Ca₂Ag₆Zn(0001) slab (P3̄m1, no. 164), 12.1 Å thick by DFT (r2SCAN) => specific surface energy 0.75 J m-2
Ac (Fm3̄m, no. 225) by DFT (r2SCAN) => isotropic Poisson ratio (VRH) 0.305, longitudinal sound speed in the polycrystalline material 2.092 km/s, transverse acoustic velocity vT in polycrystalline form 1.107 km/s, elastic Debye temperature θD 102.7 K
Mg₃In (P6₃/mmc, no. 194), V_Mg× defect, indium-rich, 24 atoms/cell by DFT (LDA) (remark: doubtful: it includes the strain energy of another functional's geometry) => formation enthalpy 0.44 eV
La₅Ag₄Sn(101) slab (P4/mmm, no. 123), 14.6 Å thick by HISS => theoretical E_gap 0.00 eV
SrMoO₄(100) slab (Cmcm, no. 63), 7.6 Å thick by DFT (r2SCAN) => ionization potential 7.77 eV
GdFeO3-type LaTiO₃, H_O defect (4-fold site), 1-in-24 replacement by DFT (LDA) => DOS near EF (about ±0.4 eV) 0.442 states/eV per atom
InGaZnO₄ (R3m, no. 160), Re_Zn defect, 1-in-4 replacement by r2SCAN+rVV10 (remark: doubtful) => net spin magnetisation per cell 0.064 μB, largest atomic spin magnetic moment 0.027 μB
CdZn₂S₃ (Cm, no. 8), Al_Cd defect (site 2 of 2), 1-in-6 replacement by r2SCAN+D3(BJ)-ATM => substitution energy E_sub 0.44 eV
CsPbTlCl₆(112̄0) slab (P312, no. 149), 14.4 Å thick by DFT (PBEsol) => conduction band minimum below the vacuum level 4.89 eV
ZrMoS₄ (P3̄m1, no. 164), N_S defect (site 4 of 4), 1-in-32 replacement by rVV10 => DOS near EF (about ±0.4 eV) 0.241 states/eV per atom
Fe₃Co₅ (R3̄m, no. 166), Ga_Co defect (next to 8 Co), 1-in-20 replacement by DFT (r2SCAN) => length of lattice vector a 4.006 angstrom, length of lattice vector c 19.64 angstrom, average distance from the dopant site to its 8 nearest neighbors 2.492 angstrom, ΔV/V (per-atom volumes) 0.732 %
MgLa₂NbO₆(112̄0) slab (R3̄, no. 148), 8.6 Å thick by hybrid DFT (HSE06) => work function φ 3.51 eV
Ga₈Te₃Se₅ (Cm, no. 8), ultrathin sheet, layer count 2 by PBEsol+D3 (remark: doubtful) => conduction band minimum below the vacuum level 4.38 eV
BaMg₂As₂(100) slab (I4/mmm, no. 139), 17.2 Å thick by TASK => ionization potential 3.80 eV
WMo₄Se₁₀ (Cm, no. 8), ultrathin sheet, 1 layer thick by HSEsol => ionization potential 5.74 eV
ullmannite-type IrBiSe(001) slab, 9.4 Å thick by DFT (PBEsol) => specific surface energy 1.02 J m-2
Hf3ZrP4 (P3m1), neutral P vacancy (site 2 of 4), 32-atom cell, from the pure elements by DFT (r2SCAN) => formation enthalpy 4.13 eV
Mg₆MnFeO₈ (P4/mmm, no. 123), N_O defect (next to 6 Mg), 1-in-16 replacement by r2SCAN+rVV10 => DOS near EF (about ±0.4 eV) 0.088 states/eV per atom, spin polarization ratio near the Fermi energy 99.39 %, net spin magnetisation per cell 1 μB, largest atomic spin magnetic moment 4.223 μB
CoNiCu (P4mm, no. 99), V_Co× defect (next to 4 Co and 8 Cu), relative to the pure elements, supercell of 54 atoms by PET-OMat-S (machine-learned potential) => formation enthalpy 0.99 eV
CsBr₂ (I4/mmm, no. 139) by DFT (PBEsol) => volume 43.0 Å³ per atom
Li₂CaGe(110) slab (Fm3̄m, no. 225), 9.3 Å thick by DFT (PBEsol) => work function φ 3.04 eV
BaGa₄Al₃ (P4/mmm, no. 123), Zn_Al defect (8-fold site), 1-in-12 replacement by DFT (r2SCAN) => DOS near EF (about ±0.4 eV) 0.263 states/eV per atom
Al₃B₅N₅P₃ (Cm, no. 8), ultrathin sheet, 1 layer thick by mTASK => electron effective mass m* 0.54 m₀
Au₅CuBi₄(110) slab (I4, no. 79), 18.2 Å thick by DFT (PBEsol) => work function φ 4.29 eV
Y₄PtIn₃(110) slab (P4/mmm, no. 123), 12.5 Å thick by DFT (r2SCAN) => mean nearest-neighbour distance 3.120 angstrom, film thickness measured between the outermost atomic centers 10.05 angstrom, minimum atomic pair distance r_min 2.797 angstrom
Sc4ZrNi5 (P4/mmm) by MACE-MPA-0 (machine-learned potential) => bulk modulus B 108 GPa
V5Ir (Cmmm), (100) surface, 8.5 Å film by HSEsol => DOS near EF (about ±0.2 eV) 0.673 states/eV per atom
NbCo9Al2 (P4/mmm), neutral Co vacancy (site 3 of 4), 48-atom cell by DFT (PBEsol) => mean outward NN displacement Δr around the defect -0.018 angstrom, maximum atomic displacement in the host lattice 0.036 angstrom
Sc₃Cu₂In (P4/mmm, no. 123) by DFT (PBEsol) => DOS near EF (about ±0.4 eV) 0.863 states/eV per atom
orthorhombic EuCrO₃ by DFT (PBEsol) (remark: not the ground state) => length of lattice vector a 5.384 angstrom, unit cell dimension b 7.586 angstrom, length of lattice vector c 5.357 angstrom, mass per unit volume 7.649 g/cm^3, mean nearest-neighbour distance 2.020 angstrom, minimum atomic pair distance r_min 1.937 angstrom; vs expt.: a = 3.803 Å (perovskite type, on the paper's own axes), density = 7.604 g/cm³ (perovskite, from unit-cell volume)
CsLuTe₂(112̄0) slab (P6₃/mmc, no. 194), 8.8 Å thick by hybrid DFT (HSE06) => theoretical lowest direct band-gap energy E_dir 2.575 eV
TaSeS (Cm, no. 8) by DFT (LDA) (remark: doubtful: it includes the strain energy of another functional's geometry) => enthalpy of formation -0.97 eV atom⁻¹